1. Hf$_2$N$_2$S in P6$_3$/mmc: r2SCAN shifted to the HSE06 gap refractive index perpendicular to the c axis at 589 nm 2.86, refractive index for 589 nm light polarised parallel to the c-axis 2.87
2. LaPtZn$_3$ in Cmcm: r2SCAN La 5d projected DOS at the Fermi level (states/eV per La atom) 0.59, La 4f projected DOS at the Fermi level (states/eV per La atom) 0.084, Pt 5d projected DOS at the Fermi level (states/eV per Pt atom) 0.12, Zn 3d projected DOS at the Fermi level (states/eV per Zn atom) 0.006
3. TlBrO$_4$ in Pnma: r2SCAN ⟨V$_{Bader}$⟩(Tl) 29.1 Å3, ⟨V$_{Bader}$⟩(Br) 9.4 Å3, ⟨V$_{Bader}$⟩(O) 17.0 Å3
4. Pr$_2$Sm$_2$O$_4$Se$_3$ in Amm2: r2SCAN (remark: 4f levels left out) E$_{hull}$ 0.0 meV atom⁻¹, crystal density 6.69 g/cm3
5. CsKVCl$_6$ in Cm: r2SCAN+U+rVV10 saturation magnetic polarisation J$_s$ 0.048 T
6. MnIr$_3$ in Pmmm: r2SCAN Drude plasma energy ħΩ_p 4.79 eV, rms electron group velocity at E$_F$ 4.15 ×10⁵ m/s, product of resistivity and mean free path 9.57 ×10⁻¹⁶ Ω m², minimum plasma frequency 3.27 eV, maximum plasma frequency 5.78 eV, product of resistivity and electron mean free path along the most favourable axis 7.20 ×10⁻¹⁶ Ω m²
7. BaPdInGa in R3m: r2SCAN imaginary part of the dielectric constant due to interband transitions at 3 eV 8.3, imaginary part of the dielectric constant due to interband transitions at 5 eV 4.8
8. La$_3$CuCo$_2$O$_9$ in P$\bar{3}$c1: r2SCAN+U mean atomic volume 12 Å³ per atom